Calculated properties

## Ga<sub>2</sub>Al<sub>6</sub>SiN<sub>7</sub> (#42), short dopant–dopant distance
PBEsol results
minimum Si–Si separation: 2.421 Å